First-principles data

| Compound | Case | Method | Remark | Result |
|---|---|---|---|---|
| hydroxylated monoclinic HfO<sub>2</sub>(-111) surface (2.3 terminal OH/nm², 2.3 bridging OH/nm²) | O atom (bonded to 2 H, and to Hf of the surface; donating an H bond to O) of intact adsorbed H2O, coverage 0.76 per nm² | r2SCAN+rVV10 | - | shortest bond length O-H 0.97 Å; longest bond length O-H 1.01 Å; bond length O-Hf (to the surface) 2.29 Å; hydrogen-bond length from H to its acceptor (donated to O) 1.65 Å; height above the adsorbate-free surface's top heavy atom 0.4 Å |
| hydroxylated (111) surface of MgO with a bridging OH coverage of 13.1 nm⁻² | surface O atom (bonded to 2 H; accepting 2 H bonds from O, donating an H bond to F; 2.3 Å above the adsorbate-free surface's top heavy atom) beside reacted HF (split into F (on Mg) and H2O (with OH from the slab, with no bond to the surface)), coverage 1.09 per nm² | r2SCAN+rVV10 | other products may be lower | shortest bond length O-H 0.96 Å; longest bond length O-H 0.98 Å; shortest hydrogen-bond length from H to its acceptor (accepted from O) 2.24 Å; hydrogen-bond length from H to its acceptor (donated to F) 1.69 Å |
| InGaZnO<sub>4</sub> (amorphous, 6.9 surface OH per nm²) | surface O atom (bonded to 2 H and 2 Zn; donating an H bond to F, donating an H bond to O; 0.1 Å below the adsorbate-free surface's top heavy atom) beside intact adsorbed WF6, coverage 0.86 per nm² | r2SCAN+rVV10 | one small patch, and a learned potential made the glass; the surface is metastable, as it has a lower form; a bond of the surface opens | shortest bond length O-H 0.99 Å; longest bond length O-H 1.01 Å; shortest bond length O-Zn 2.10 Å; longest bond length O-Zn 2.24 Å; hydrogen-bond length from H to its acceptor (donated to O) 1.66 Å; hydrogen-bond length from H to its acceptor (donated to F) 1.67 Å |
| hydroxylated wurtzite ZnO(0001), with 5.6 bridging OH per nm² | surface O atom (bonded to 2 H and Zn; donating an H bond to F, donating an H bond to O; 0.6 Å above the adsorbate-free surface's top heavy atom) beside reacted HF (split into F (on Zn) and H (on O)), coverage 0.92 per nm² | r2SCAN+rVV10 | the slab has an unscreened polarization field; other products may be lower | shortest bond length O-H 0.99 Å; longest bond length O-H 1.00 Å; bond length O-Zn 2.04 Å; hydrogen-bond length from H to its acceptor (donated to O) 1.73 Å; hydrogen-bond length from H to its acceptor (donated to F) 1.57 Å |